Ru (P63/mmc), Cu-N pair (Cu on Ru's site and interstitial N), 96-site supercell, 3.32 Å apart, sharing 3 host neighbours, N beside 6 Ru by r2SCAN (remark: not checked against measurements) -> binding energy (positive for attraction) 0.202 eV